Relaxed structures from a DFT study of interstitial Ni at the perfect screw dislocation in GaP (F-43m)

They can include metastable forms and reference structures, such as a clean host or a free molecule. Learned potentials proposed many of the starting structures, and made any amorphous part.

The defect in the dipole's cell (Ga288NiP288), relaxed in r2SCAN:
577
Lattice="20.4179 -18.8984 1.9269 19.8643 18.8984 -1.9277 0 0 15.4207" pbc="T T T"
Ga 28.94 9.829 -0.956
P 26.703 9.078 -0.75
P 13.301 8.991 -0.723
Ga 13.302 6.628 -0.643
Ga 15.526 9.793 -0.579
Ga 22.228 9.872 -0.553
P 15.522 12.155 -0.56
Ga 24.448 13.042 -0.586
P 17.796 5.886 -0.475
P 24.482 5.929 -0.549
Ga 20.015 6.698 -0.461
P 20.005 9.059 -0.512
P 22.222 12.233 -0.5
Ga 17.743 12.963 -0.473
Ga 17.829 3.527 -0.323
P 17.719 15.323 -0.345
Ga 19.933 16.142 -0.309
P 19.849 18.497 -0.067
Ga 15.808 0.36 -0.021
Ga 22.319 0.414 0.009
Ga 39.11 0.384 -0.014
P 13.655 -0.491 0.058
P 26.692 -0.401 0.107
Ga 5.563 0.457 0.093
P 24.695 -3.538 0.432
Ga 13.584 -2.847 0.377
P 5.47 2.802 0.37
Ga 34.567 3.474 0.386
Ga 28.796 0.519 0.528
P 32.342 2.653 0.549
Ga 26.915 -2.726 0.551
Ga 7.698 3.546 0.616
Ga 11.35 -6.059 0.737
P 11.4 -3.739 0.663
P 7.698 5.915 0.724
Ga 30.069 6.683 0.842
Ga 29.227 -9.076 0.931
P 29.227 -6.712 0.863
P 30.077 9.047 0.927
Ga 9.932 6.654 1.045
P 9.94 9.018 0.973
P 9.088 -6.706 1.061
P 27.816 6 1.148
Ga 31.443 -5.917 1.159
P 31.42 -3.525 1.248
Ga 27.814 3.667 1.223
Ga 12.179 9.772 1.169
Ga 25.588 9.884 1.214
P 12.243 2.671 1.306
P 14.439 5.85 1.326
P 25.59 12.252 1.291
Ga 6.771 -2.662 1.443
Ga 16.662 6.656 1.426
Ga 23.364 6.726 1.384
P 16.653 9.018 1.364
P 23.357 9.09 1.354
Ga 18.876 9.828 1.412
P 18.867 12.189 1.448
Ga 14.405 12.93 1.36
Ga 21.087 13.003 1.445
P 4.556 -3.494 1.505
Ga 33.659 -2.806 1.502
P 10.316 -0.556 1.512
P 25.617 2.786 1.536
Ga 14.458 3.488 1.48
P 21.141 5.919 1.474
P 18.954 2.739 1.643
Ga 21.167 3.558 1.625
P 21.057 15.36 1.59
P 33.515 -0.452 1.804
Ga 12.457 0.348 1.861
Ga 2.183 0.423 1.905
Ga 19.039 0.388 1.946
Ga 35.761 0.36 1.899
P 16.835 -0.437 1.979
P 23.393 -0.388 1.993
P 6.692 -0.325 1.998
Ga 25.564 0.421 1.95
P 19.2 -16.16 2.179
Ga 21.42 -15.343 2.205
P 21.334 -3.555 2.238
Ga 16.894 -2.794 2.212
P 21.402 -12.983 2.347
P 14.68 -3.607 2.326
Ga 23.545 -2.737 2.293
P 35.718 2.708 2.264
Ga 4.352 3.582 2.307
Ga 16.923 -12.253 2.384
Ga 23.627 -12.18 2.428
P 16.923 -9.889 2.442
Ga 19.148 -9.083 2.402
P 19.142 -6.721 2.363
Ga 14.683 -5.967 2.447
Ga 21.364 -5.914 2.377
P 14.695 -13.057 2.473
P 23.629 -9.817 2.465
P 25.862 -6.65 2.541
Ga 10.204 -2.804 2.501
Ga 12.453 -9.112 2.642
Ga 25.857 -9.014 2.601
P 28.12 -3.489 2.588
P 8.826 2.877 2.629
Ga 31.207 3.522 2.617
P 12.46 -6.755 2.664
Ga 28.102 -5.872 2.722
P 31.215 5.887 2.708
Ga 8.75 0.557 2.899
Ga 28.949 9.863 2.904
Ga 7.965 -5.862 3.048
Ga 28.837 0.627 3.022
P 11.081 5.855 3.035
P 32.603 -6.769 3.074
P 28.949 2.951 3.144
Ga 11.081 3.486 3.131
Ga 26.699 6.765 3.118
P 13.306 8.992 3.136
P 26.706 9.121 3.121
P 7.991 -3.486 3.212
Ga 30.335 -2.791 3.243
Ga 13.311 6.631 3.216
P 24.48 5.962 3.313
P 20.001 9.056 3.339
Ga 15.531 9.791 3.277
Ga 22.224 9.87 3.291
P 15.528 12.152 3.297
P 22.218 12.23 3.347
Ga 24.445 13.035 3.256
P 34.816 -3.608 3.401
Ga 24.498 3.603 3.441
P 17.788 5.878 3.379
Ga 20.009 6.693 3.389
Ga 17.748 12.963 3.384
Ga 37.028 -2.791 3.529
Ga 3.407 -2.718 3.486
P 15.595 2.7 3.471
Ga 17.815 3.516 3.533
P 17.726 15.323 3.515
P 22.291 2.78 3.578
Ga 19.937 16.145 3.552
P 3.264 -0.373 3.812
P 36.969 -0.433 3.757
Ga 39.171 0.39 3.82
P 19.861 18.5 3.807
P 13.404 -0.459 3.938
P 20.168 -0.404 3.903
P 26.814 -0.313 3.874
Ga 5.447 0.426 3.906
Ga 15.654 0.356 3.851
Ga 22.357 0.43 3.903
Ga 32.582 0.369 3.878
P 22.552 -16.123 4.11
Ga 18.077 -15.381 4.141
Ga 20.231 -2.761 4.141
P 18.018 -3.579 4.154
Ga 13.538 -2.809 4.235
P 5.481 2.794 4.224
P 18.057 -13.019 4.29
Ga 20.281 -12.209 4.284
P 20.277 -9.846 4.331
P 22.5 -6.676 4.328
Ga 18.033 -5.939 4.286
P 24.701 -3.502 4.275
P 30.448 -0.533 4.286
Ga 34.599 3.503 4.257
P 24.751 -12.958 4.361
Ga 13.587 -12.26 4.447
Ga 15.813 -9.106 4.388
Ga 22.503 -9.04 4.376
P 15.813 -6.746 4.361
Ga 24.726 -5.869 4.425
Ga 26.914 -2.666 4.37
P 32.383 2.694 4.424
Ga 26.978 -12.177 4.538
P 13.589 -9.904 4.523
P 11.288 -3.506 4.501
Ga 7.686 3.663 4.509
P 26.981 -9.818 4.55
Ga 11.304 -5.9 4.588
P 7.68 5.991 4.589
P 29.23 -6.711 4.698
Ga 30.076 6.699 4.7
Ga 29.219 -9.074 4.771
P 9.941 9.028 4.82
P 30.082 9.061 4.78
P 9.083 -6.668 4.924
Ga 9.935 6.667 4.893
Ga 31.492 -6.057 4.993
P 27.828 6.005 5.022
Ga 12.185 9.755 5.041
P 31.541 -3.731 5.056
Ga 27.819 3.657 5.107
Ga 25.571 9.915 5.072
P 12.23 2.626 5.192
P 14.433 5.836 5.188
Ga 23.345 6.756 5.235
P 16.653 9.014 5.221
P 23.347 9.112 5.207
P 25.572 12.268 5.151
Ga 14.412 12.916 5.223
Ga 33.727 -2.842 5.346
Ga 6.788 -2.697 5.271
Ga 14.45 3.467 5.348
P 21.134 5.928 5.328
Ga 16.658 6.65 5.284
Ga 18.878 9.827 5.267
P 18.871 12.189 5.306
Ga 21.094 13.003 5.302
P 4.56 -3.506 5.351
P 25.618 2.849 5.395
P 21.067 15.364 5.447
Ga 8.719 0.517 5.518
P 18.951 2.744 5.495
Ga 21.158 3.567 5.476
P 33.8 -0.485 5.651
Ga 35.948 0.367 5.749
P 6.576 -0.372 5.786
P 16.856 -0.435 5.785
Ga 2.199 0.423 5.793
Ga 19.061 0.392 5.788
Ga 25.729 0.515 5.759
P 23.533 -0.353 5.861
Ga 12.364 0.316 5.929
P 19.218 -16.157 6.033
Ga 21.432 -15.342 6.058
P 21.365 -3.531 6.102
Ga 16.898 -2.789 6.058
P 35.756 2.705 6.117
Ga 4.352 3.58 6.148
P 21.409 -12.982 6.202
Ga 16.94 -12.235 6.244
P 19.158 -6.705 6.223
Ga 21.381 -5.894 6.235
P 14.683 -3.606 6.152
Ga 23.584 -2.712 6.157
P 14.715 -13.033 6.34
Ga 23.633 -12.178 6.284
P 16.936 -9.873 6.303
P 23.628 -9.817 6.318
Ga 19.16 -9.068 6.261
Ga 14.69 -5.964 6.29
Ga 25.857 -9.032 6.45
P 25.856 -6.667 6.387
P 28.091 -3.522 6.405
P 8.82 2.755 6.418
Ga 12.458 -9.101 6.466
P 12.46 -6.743 6.461
Ga 31.213 3.537 6.474
Ga 28.089 -5.893 6.559
Ga 10.204 -2.891 6.569
P 30.479 -0.574 6.578
P 31.215 5.901 6.566
Ga 28.945 9.858 6.761
Ga 7.946 -5.865 6.917
Ga 30.349 -2.918 6.874
P 10.298 -0.568 6.916
P 11.065 5.856 6.885
P 32.615 -6.798 6.953
P 28.964 2.905 6.999
Ga 11.039 3.491 6.96
Ga 26.681 6.811 6.953
P 13.305 8.98 7.002
P 26.695 9.15 6.968
P 7.951 -3.504 7.099
Ga 13.304 6.621 7.075
Ga 15.53 9.785 7.136
Ga 24.448 13.044 7.127
P 17.795 5.892 7.237
P 24.466 6.006 7.156
Ga 20.014 6.705 7.249
P 20.004 9.065 7.199
Ga 22.228 9.877 7.157
P 15.527 12.145 7.162
P 22.221 12.238 7.212
Ga 17.747 12.957 7.244
P 34.829 -3.625 7.274
Ga 3.42 -2.713 7.34
P 15.619 2.709 7.334
Ga 24.459 3.661 7.282
Ga 37.035 -2.799 7.393
P 22.282 2.79 7.426
Ga 17.827 3.535 7.389
P 17.726 15.316 7.38
Ga 19.938 16.139 7.41
Ga 32.555 0.313 7.514
P 3.344 -0.365 7.683
P 37.001 -0.445 7.655
Ga 15.806 0.368 7.697
Ga 39.182 0.388 7.699
P 19.863 18.493 7.668
P 13.653 -0.484 7.772
P 20.211 -0.384 7.764
P 26.829 -0.38 7.802
Ga 22.446 0.443 7.775
Ga 5.562 0.457 7.804
Ga 28.883 0.699 7.816
P 22.553 -16.121 7.971
Ga 18.099 -15.369 8
P 18.025 -3.561 8.009
Ga 20.246 -2.742 8.001
P 18.068 -13.011 8.147
Ga 20.289 -12.204 8.139
Ga 18.036 -5.924 8.141
P 24.728 -3.508 8.134
Ga 13.587 -2.839 8.09
P 5.47 2.803 8.08
Ga 34.578 3.462 8.098
P 24.754 -12.959 8.219
P 20.284 -9.842 8.187
Ga 15.811 -9.093 8.245
Ga 22.508 -9.038 8.233
P 15.811 -6.73 8.218
P 22.507 -6.674 8.184
P 32.358 2.616 8.246
Ga 13.585 -12.237 8.305
Ga 24.733 -5.875 8.279
Ga 26.964 -2.735 8.27
Ga 7.697 3.547 8.325
Ga 26.975 -12.163 8.421
P 13.579 -9.87 8.379
P 26.979 -9.809 8.415
P 11.403 -3.728 8.376
P 7.697 5.916 8.432
P 29.223 -6.713 8.541
Ga 11.356 -6.045 8.451
Ga 29.222 -9.075 8.623
Ga 30.084 6.716 8.56
P 30.088 9.073 8.64
P 9.935 9.023 8.675
P 9.092 -6.683 8.774
Ga 31.466 -5.996 8.822
P 31.479 -3.646 8.846
P 27.819 6.098 8.849
Ga 9.93 6.658 8.752
Ga 27.806 3.794 8.926
Ga 12.173 9.778 8.888
Ga 25.583 9.903 8.947
P 12.241 2.676 9.018
P 14.437 5.856 9.047
P 25.588 12.266 9.012
Ga 16.662 6.659 9.142
Ga 23.355 6.75 9.109
P 16.653 9.02 9.083
P 23.353 9.109 9.073
Ga 18.876 9.828 9.128
Ga 14.395 12.929 9.073
P 4.554 -3.492 9.219
Ga 33.686 -2.829 9.182
Ga 6.769 -2.659 9.156
P 10.31 -0.551 9.22
P 25.605 2.947 9.192
Ga 14.455 3.494 9.195
P 21.137 5.93 9.187
P 18.865 12.188 9.168
Ga 21.086 13 9.164
Ga 21.161 3.571 9.335
P 21.055 15.357 9.312
P 18.952 2.745 9.352
P 33.641 -0.477 9.453
Ga 35.839 0.348 9.58
Ga 2.192 0.419 9.628
Ga 12.449 0.353 9.57
Ga 19.055 0.393 9.649
Ga 25.873 0.656 9.642
P 16.847 -0.43 9.685
P 6.688 -0.323 9.712
P 23.657 -0.309 9.76
P 19.22 -16.157 9.897
Ga 21.433 -15.339 9.92
Ga 16.902 -2.787 9.921
P 14.687 -3.6 10.036
P 21.399 -3.514 9.954
Ga 23.634 -2.687 10.021
P 35.72 2.692 9.976
Ga 4.354 3.58 10.021
P 21.407 -12.981 10.06
Ga 16.928 -12.25 10.097
Ga 23.63 -12.182 10.139
Ga 19.159 -9.07 10.114
P 19.165 -6.703 10.074
Ga 21.391 -5.884 10.089
P 14.701 -13.064 10.184
P 16.932 -9.883 10.154
P 23.627 -9.821 10.174
P 25.855 -6.67 10.245
Ga 14.692 -5.959 10.159
Ga 10.203 -2.798 10.213
Ga 25.852 -9.027 10.308
P 28.105 -3.558 10.284
Ni 28.355 0.56 10.275
P 8.825 2.881 10.341
Ga 31.093 3.427 10.284
Ga 12.463 -9.097 10.355
P 12.468 -6.743 10.376
Ga 28.094 -5.916 10.418
P 31.181 5.821 10.405
P 30.372 -0.517 10.534
Ga 8.746 0.561 10.61
Ga 28.948 9.861 10.621
Ga 30.347 -2.851 10.716
P 28.847 2.686 10.65
P 11.077 5.863 10.746
P 32.589 -6.763 10.792
Ga 7.965 -5.854 10.764
Ga 11.078 3.492 10.842
P 26.707 9.114 10.846
P 7.99 -3.48 10.926
Ga 13.305 6.646 10.934
Ga 26.706 6.753 10.852
P 13.295 9.013 10.86
P 24.476 5.973 11.032
Ga 15.524 9.8 10.993
Ga 22.224 9.868 11.017
P 15.513 12.162 11.017
Ga 24.445 13.034 10.979
P 34.795 -3.61 11.119
P 17.788 5.879 11.092
Ga 20.008 6.695 11.106
P 20.001 9.056 11.055
P 22.219 12.228 11.066
Ga 17.737 12.966 11.101
Ga 37.009 -2.797 11.244
Ga 3.405 -2.721 11.204
P 15.593 2.701 11.181
Ga 17.814 3.518 11.243
Ga 24.485 3.615 11.159
P 17.705 15.326 11.236
P 22.284 2.784 11.281
Ga 19.921 16.143 11.269
Ga 32.443 0.333 11.381
P 3.263 -0.376 11.537
P 36.947 -0.442 11.49
Ga 15.645 0.356 11.55
Ga 39.152 0.382 11.549
P 19.837 18.496 11.534
P 13.397 -0.459 11.643
P 20.194 -0.402 11.589
Ga 5.446 0.426 11.626
Ga 22.394 0.43 11.58
P 22.556 -16.125 11.826
Ga 20.242 -2.759 11.842
Ga 18.074 -15.383 11.854
P 18.026 -3.581 11.858
Ga 13.534 -2.809 11.942
P 27.04 -0.461 11.867
P 5.482 2.795 11.938
P 18.054 -13.022 12.003
Ga 20.278 -12.212 11.995
P 20.275 -9.849 12.043
P 22.501 -6.683 12.041
Ga 18.034 -5.943 11.993
P 24.734 -3.527 12.005
Ga 34.531 3.462 11.955
P 24.752 -12.96 12.073
Ga 15.803 -9.12 12.097
Ga 22.501 -9.046 12.087
P 15.813 -6.756 12.07
Ga 24.73 -5.89 12.138
P 32.296 2.641 12.103
Ga 13.555 -12.297 12.152
Ga 26.979 -12.178 12.249
P 13.578 -9.93 12.23
P 11.285 -3.507 12.211
Ga 26.99 -2.815 12.176
Ga 7.687 3.666 12.222
P 26.981 -9.821 12.26
Ga 11.303 -5.902 12.3
P 7.681 5.996 12.303
P 29.22 -6.718 12.407
Ga 30.056 6.647 12.394
Ga 29.22 -9.076 12.48
Ga 29.277 -0.235 12.523
P 9.937 9.04 12.536
P 30.07 9.02 12.485
P 9.082 -6.67 12.637
Ga 9.936 6.676 12.607
Ga 31.459 -5.982 12.686
P 31.46 -3.635 12.713
Ga 27.845 3.454 12.738
P 27.839 5.86 12.705
Ga 12.166 9.81 12.755
Ga 25.575 9.897 12.796
P 12.229 2.626 12.902
P 14.432 5.837 12.897
P 16.651 9.015 12.932
P 23.35 9.095 12.929
P 25.574 12.254 12.869
Ga 14.386 12.945 12.935
Ga 33.663 -2.824 13.043
Ga 6.788 -2.697 12.985
P 21.134 5.922 13.042
Ga 16.657 6.65 12.995
Ga 23.353 6.734 12.966
Ga 18.876 9.826 12.98
P 18.869 12.189 13.016
Ga 21.092 13.003 13.014
P 4.561 -3.507 13.068
P 25.606 2.758 13.074
Ga 14.449 3.467 13.058
Ga 8.722 0.518 13.23
P 18.95 2.74 13.202
Ga 21.161 3.563 13.188
P 21.065 15.363 13.156
P 33.598 -0.467 13.299
Ga 35.804 0.347 13.433
P 6.58 -0.373 13.5
P 16.84 -0.444 13.475
Ga 2.182 0.42 13.513
Ga 19.039 0.385 13.46
Ga 25.658 0.416 13.522
P 23.462 -0.393 13.559
Ga 12.364 0.315 13.638
P 19.208 -16.164 13.747
Ga 21.424 -15.349 13.77
P 21.35 -3.553 13.809
Ga 16.888 -2.799 13.757
P 35.707 2.692 13.818
P 21.404 -12.99 13.912
P 19.146 -6.721 13.933
Ga 21.369 -5.914 13.946
P 14.675 -3.617 13.857
Ga 23.568 -2.744 13.865
Ga 4.349 3.579 13.86
P 14.685 -13.067 14.044
Ga 16.914 -12.258 13.951
Ga 23.628 -12.187 13.994
P 16.92 -9.893 14.014
P 23.622 -9.828 14.029
Ga 19.146 -9.084 13.971
Ga 14.681 -5.978 13.996
P 25.849 -6.689 14.106
P 8.822 2.756 14.13
Ga 12.444 -9.127 14.172
Ga 25.853 -9.048 14.162
P 12.451 -6.763 14.169
P 28.1 -3.605 14.186
Ga 31.126 3.474 14.194
Ga 28.091 -5.953 14.3
Ga 10.203 -2.894 14.28
P 31.182 5.851 14.27
Ga 7.945 -5.872 14.63
Ga 30.328 -2.889 14.615
P 10.3 -0.571 14.628
P 30.325 -0.54 14.59
P 11.064 5.858 14.595
Ga 26.706 6.714 14.646
P 32.572 -6.719 14.674
P 28.918 2.696 14.74
Ga 11.041 3.492 14.671
P 7.952 -3.51 14.811
P 34.775 -3.592 14.985
P 15.621 2.701 15.041
Ga 24.501 3.564 15.014
Ga 36.993 -2.789 15.105
Ga 3.418 -2.713 15.051
P 22.28 2.767 15.135
Ga 32.464 0.351 15.253
P 3.344 -0.365 15.392
P 20.119 -0.41 15.446
P 36.895 -0.435 15.359
P 22.548 -16.124 15.683
Ga 18.064 -15.386 15.702
P 17.996 -3.582 15.713
Ga 20.211 -2.766 15.696
Ga 20.275 -12.217 15.846
Ga 18.017 -5.943 15.849
P 18.05 -13.026 15.854
P 24.753 -12.96 15.931
P 20.272 -9.856 15.897
Ga 22.498 -9.052 15.943
P 15.794 -6.748 15.927
P 22.493 -6.693 15.896
Ga 13.555 -12.27 16.011
Ga 15.793 -9.113 15.953
Ga 24.719 -5.896 15.993
Ga 26.975 -12.161 16.136
P 13.56 -9.897 16.086
P 26.981 -9.807 16.132
